First-principles data

formula	case	method	remark	shift in adsorption energy vs. the clean surface (positive if weaker) [eV]
RuO4 adsorbed on Ru(0001) precovered with 5.9 CO per nm²	1.02 nm² cell	r²SCAN+rVV10//rev-vdW-DF2	the same calculation in rev-vdW-DF2 missed its lab check on clean surfaces; a pose with a barely broken bond is lower; an adsorbed state may be short-lived; it may split as it lands; a ligand has nearly left the adsorbed molecule; it binds differently on the clean surface	2.16
monatomic hydrogen adsorbed on the (100) facet of CoSi terminated by both Co and Si after adsorption of 14.1 silicon atoms per square nanometer	surface cell area 1.56 nm²	r²SCAN+rVV10//rev-vdW-DF2	the same calculation in rev-vdW-DF2 missed its lab check on clean surfaces; the slab's lower magnetic state isn't used; the clean surface's cell may differ in width	-0.20
NH2 adsorbed on Rh(111) precovered with 1.9 (Cp) per nm²	1.57 nm² cell	optB88-vdW//rev-vdW-DF2	the same calculation in rev-vdW-DF2 missed its lab check on clean surfaces; the clean surface's cell may differ in width	0.15
atomic H adsorbed on Ir(111) precovered with 2.5 (EtCp) per nm²	1.61 nm² cell	RPBE//rev-vdW-DF2	the same calculation in rev-vdW-DF2 missed its lab check on clean surfaces; the clean surface's cell may differ in width	0.14
Mo(CH2CHCH2)Cp(CO)2 adsorbed on Mo(110) precovered with 2.9 CH2CHCH2 per nm²	surface cell area 1.75 nm²	RPBE//rev-vdW-DF2	the same calculation in rev-vdW-DF2 missed its lab check on clean surfaces; the layer rearranges into a higher form than its reference, and a lower one may exist; an adsorbed state may be short-lived; it may split as it lands; the search may have missed a lower arrangement of the layer	3.32
Si2H6 adsorbed on the (111) face of NiSi terminated by both nickel and silicon and already bearing 2.6 silicon adatoms per square nanometer	surface cell area 1.16 nm²	optB88-vdW//rev-vdW-DF2	the same calculation in rev-vdW-DF2 missed its lab check on clean surfaces; an adsorbed state may be short-lived; it binds differently on the clean surface	-0.17
Al(CH3)2Cl adsorbed on Al-terminated θ-CuAl2(001) precovered with 2.2 acac per nm²	1.83 nm² cell, acac: acetylacetonate	RPBE//rev-vdW-DF2	the same calculation in rev-vdW-DF2 missed its lab check on clean surfaces; the surface itself rearranges; the layer has a lower arrangement that the search missed; the clean surface's cell may differ in width; it binds differently on the clean surface	0.69
SiH4(ads) on Si-terminated t-MoSi2(112) (O precoverage = 12.1 nm⁻²)	surface cell area 1.24 nm²	rev-vdW-DF2	this method missed its lab check on clean surfaces; the surface itself rearranges; the layer has a lower arrangement that the search missed; may include a further rebuilding of the surface; it binds differently on the clean surface	-0.19
RuCp2 adsorbed on Al-terminated RuAl(100) precovered with 14.9 Al per nm²	surface cell area 1.61 nm²	RPBE//rev-vdW-DF2	the same calculation in rev-vdW-DF2 missed its lab check on clean surfaces; the layer is metastable; it binds differently on the clean surface	0.29
SiH3SiH2 adsorbate on the Si termination of CoSi2(111) with an existing CO adlayer (3.6 CO nm⁻²)	surface cell area 1.12 nm²	rev-vdW-DF2	this method missed its lab check on clean surfaces; a bond is so stretched that an adsorbate may be little more than its pieces	0.65
Si2Cl6 adsorbate on the Si termination of NbSi2(10-12) with an existing CH3O adlayer (3.9 CH3O nm⁻²)	surface cell area 1.53 nm²	RPBE//rev-vdW-DF2	the same calculation in rev-vdW-DF2 missed its lab check on clean surfaces; the surface itself rearranges; the layer rearranges into a higher form than its reference, and a lower one may exist; an adsorbed state may be short-lived; it binds differently on the clean surface	0.46
NiCp adsorbed on Al/Ni-terminated NiAl(110) precovered with 1.8 Ni(Cp) per nm²	surface cell area 1.64 nm²	rev-vdW-DF2	this method missed its lab check on clean surfaces; the clean surface's cell may differ in width	0.10